DFT results

With DFT (PBEsol), we obtain for Pt replacing Cu in Ni3Cu2Ga (space group P-3m1, no. 164) (1 out of 12) a DOS near E_F (about ±0.4 eV) of 0.565 states/eV per atom. Calculations on a (11-20)-oriented surface of MgSnCoF6 (space group P312, no. 149) (5.3 Å thick film) with DFT (r2SCAN) yield an ionization energy of 5.91 eV. Calculations on Ta replacing Sc in Sc2FeRh5B2 (space group P4/mbm, no. 127) (1 out of 8) with DFT (r2SCAN) yield a DOS near E_F (about ±0.4 eV) of 0.390 states/eV per atom, a spin polarization near E_F of -22.90 %, a net spin magnetisation per cell of 18.11 μ_B and a largest local magnetic moment (spin contribution) of 3.487 μ_B. Calculations on a neutral In vacancy (site 3 of 4) in Ba2In5Al3 (space group P-4m2) (30-atom cell) with r²SCAN+SOC yield a DOS near E_F (about ±0.4 eV) of 0.298 states/eV per atom.